At the BEEF-vdW level, W replacing Mo (WMo) (next to 2 Mo and 6 Ta) in Mo5Ta3 (space group P4/mmm, no. 123) (1 in 20) (remark: doubtful: it includes the strain energy of another functional's geometry) shows a substitution energy E_sub of 0.13 eV.

According to PET-OMat-S (machine-learned potential), Zn replacing Ni (ZnNi) (site 1 of 2) in Ni4Co2Hf3Si6 (space group C2/m, no. 12) (1 in 12) has a substitution energy E_sub of 1.35 eV.